Simulation summary

compound; system; method; remark; result
reaction CH3C(CH3)CHC(CH3)CH3* → Hdmpd* + H* on Ru(10-11); Hdmpd: 2,4-dimethyl-1,3-pentadiene; r2SCAN+rVV10//rev-vdW-DF2; the same calculation in rev-vdW-DF2 missed its lab check; activation barrier from the adsorbed reactant 0.22 eV
the reaction CH3O* → HCHO* + H* on Mo(110); -; optB88-vdW//rev-vdW-DF2; the same calculation in rev-vdW-DF2 missed its lab check; activation barrier from the adsorbed reactant 0.96 eV
AlHCl(a) → AlH(a) + Cl(a) on the Ir(111) facet; -; r2SCAN+rVV10//rev-vdW-DF2; "the same calculation in rev-vdW-DF2 missed its lab check; a bond is so stretched that an adsorbate may be little more than its pieces; the barrier may be far too high, as the path may not begin at the reactant's lowest pose"; activation barrier from the adsorbed reactant 1.54 eV
CH₃OH(a) → CH₃O(a) + H(a) on the Ni(111) facet; -; r2SCAN+rVV10//rev-vdW-DF2; the same calculation in rev-vdW-DF2 missed its lab check; "activation barrier from the adsorbed reactant 0.88 eV; energy of the transition state relative to the gas-phase reactant 0.13 eV"
reaction HCl* → Cl* + H* on Al/Ni-terminated NiAl(110) precovered with 8.5 Cl per nm²; lateral cell area: 0.94 nm²; rev-vdW-DF2; "this method missed its lab check on clean surfaces' barriers; the barrier may be too high, as the path starts above the reactants' lowest state"; "activation barrier from the adsorbed reactant 1.05 eV; reverse activation barrier from the separately adsorbed products 0.84 eV; energy of the transition state relative to the gas-phase reactant 0.91 eV; energy of the transition state less that on the clean surface, both relative to the gas 0.99 eV"
elementary step SiFCH₃* + * → CH₃* + SiF* on Si-terminated NiSi₂(111); -; rev-vdW-DF2; this method missed its lab check; activation barrier from the adsorbed reactant 1.23 eV
*Mo(NH)F₄ → *Mo(HF)NF₃ on β-Mo₂N(001) (Mo/N termination); -; RPBE//rev-vdW-DF2; -; activation barrier from the adsorbed reactant 1.13 eV
dissociation of adsorbed AlH₃ into AlH₂* and H* on Al-terminated Al₃Ta(110); -; r2SCAN+rVV10//rev-vdW-DF2; "the same calculation in rev-vdW-DF2 missed its lab check; the top lies below the separated reactants or products"; "activation barrier from the adsorbed reactant 0.62 eV; energy of the transition state relative to the gas-phase reactant -1.81 eV"
reaction cyclo[CH2CH2CH2CHCHCH]* → chd* + H* on Al-terminated γ-TiAl(110); chd: 1,3-cyclohexadiene; RPBE//rev-vdW-DF2; -; activation barrier from the adsorbed reactant 1.19 eV
dissociation of adsorbed NCCN into 2 adsorbed CN on Rh(111); -; optB88-vdW//rev-vdW-DF2; the same calculation in rev-vdW-DF2 missed its lab check; activation barrier from the adsorbed reactant 0.78 eV
OCHNCH(O)CO(a) → OCHNCHCO(a) + O(a) on the Cu(111) facet; -; rev-vdW-DF2; this method missed its lab check; activation barrier from the adsorbed reactant 0.85 eV
the reaction Ti(CH3)2Cp2* → Ti(CH2)(CH3)Cp2* + H* on Si-terminated C49-TiSi2(021) (axes a < c < b); -; rev-vdW-DF2; this method missed its lab check; "activation barrier from the adsorbed reactant 1.24 eV; energy of the transition state relative to the gas-phase reactant -0.02 eV"